Formula & Space group & Theory & Density of states within about 0.4 eV of the Fermi level [states/eV per atom] & Spin polarisation near the Fermi level [%] & Largest spin moment on one atom [μB] \\
\hline
PdRuFe4 & Cmme & LDA & 1.029 & -15.95 & 2.753 \\